DFT results

* PdMn (P4/mmm), +3% biaxial strain in the (001) plane: EV93 (remark: not the ground state) D(E) averaged from about 0.2 eV below to about 0.2 eV above EF 0.472 states/eV per atom, average Fermi velocity 5.963 10⁵ m/s, degree of spin polarisation around EF -41.06 %, largest on-site spin moment 3.966 μ_B; vs measured: unstrained PdMn (CuAuI type, P4/mmm): ordered moment 4.4 μB (for Mn, 298 K, neutron diffraction)
* SnNi5As2 (Immm): HSE12s D(E) averaged from about 0.2 eV below to about 0.2 eV above EF 0.369 states/eV per atom
* Ti2Zr2C3 (C2/m): GGA-PBEsol D(E) averaged from about 0.2 eV below to about 0.2 eV above EF 0.435 states/eV per atom
* PdTi6Se2 (P-62m), on the lattice of Zr6PdSe2: GGA-PBEsol D(E) averaged from about 0.2 eV below to about 0.2 eV above EF 0.889 states/eV per atom, Hill shear modulus 31.44 GPa, Young's modulus (Voigt–Reuss–Hill average) 76.95 GPa, C11 89.79 GPa, C12 27.93 GPa, C13 22.91 GPa
* Ni4PtFeMn4 (P4mm): optB88-vdW D(E) averaged from about 0.2 eV below to about 0.2 eV above EF 0.866 states/eV per atom, degree of spin polarisation around EF -25.36 %, largest on-site spin moment 3.391 μ_B
* PdO2F (C222_1): GGA-PBEsol D(E) averaged from about 0.2 eV below to about 0.2 eV above EF 0.482 states/eV per atom, Hill shear modulus 28.45 GPa, Young's modulus (Voigt–Reuss–Hill average) 75.92 GPa, Poisson's ratio (Hill) 0.334, longitudinal wave speed cL in a polycrystal 4.471 km s⁻¹, polycrystalline transverse sound velocity 2.231 km s⁻¹
* Pb2MgZnSe4 (Pmmm), on the lattice of Pb2CdZnSe4: GGA-PBEsol D(E) averaged from about 0.2 eV below to about 0.2 eV above EF 0.163 states/eV per atom
* Ba2C2I (C2/c): r²SCAN D(E) averaged from about 0.2 eV below to about 0.2 eV above EF 0.452 states/eV per atom
* MoN (P63/mmc), -0.5% biaxial strain in the (11-20) plane: r²SCAN D(E) averaged from about 0.2 eV below to about 0.2 eV above EF 0.357 states/eV per atom, strain energy per atom 1.213 meV/atom, ⟨σ∥⟩ (tension positive) -3.937 GPa
* Sn2CdNa6 (C2/m), -3% biaxial strain in the (100) plane: GGA-PBEsol D(E) averaged from about 0.2 eV below to about 0.2 eV above EF 0.175 states/eV per atom, strain energy per atom 6.992 meV/atom, ⟨σ∥⟩ (tension positive) -1.165 GPa
* Sc2SmO4Cl (P4/mmm): GGA-PBEsol D(E) averaged from about 0.2 eV below to about 0.2 eV above EF 0.579 states/eV per atom, degree of spin polarisation around EF 100 %, largest on-site spin moment 4.932 μ_B
* VFe2Ni5 (I4/mmm): SCAN+rVV10 (remark: doubtful) D(E) averaged from about 0.2 eV below to about 0.2 eV above EF 0.514 states/eV per atom, degree of spin polarisation around EF -68.71 %, largest on-site spin moment 2.856 μ_B